We ran r2SCAN+rVV10 on Rb4Y3NpS8 (space group R-3m) and found that its sizes of spin moments (with spin-orbit coupling, Np) is 3.50 μB and its net spin moment (with spin-orbit coupling) is 3.86 μB per formula unit. We ran r2SCAN on FeSn3V12 (space group #47) and found that its sizes of spin moments (with spin-orbit coupling, Fe) is 2.06 μB and its net spin moment (with spin-orbit coupling) is 1.46 μB per formula unit.